Simulation summary

crystal; symmetry; system; method; computed smallest direct gap [eV]
Mg₃Pb₃Se₅Te; P3m1; fixed Mg₃Hg₃Se₅Te cell; HSE06; 1.481